HfS6TaZr in No. 156, at p = 0.5 GPa
functional: r2SCAN+D3(BJ)
volume strain ε_V: -1.401 %

CsHP2MoO9 in P21/c
functional: PET-OMat-S (machine-learned potential)
bulk modulus: 20 GPa

Ga3IrScSn2Y2 in No. 38
functional: DFT (PBEsol)
DOS near E_F (about ±0.2 eV): 0.274 states/eV per atom

FePd4Si2 in No. 166, using the FeRh4Si2 cell parameters
functional: PBEsol+DMFT
largest persistent d-electron local moment in the paramagnet: 2.504 μB
maximum instantaneous local moment of a d shell: 2.687 μB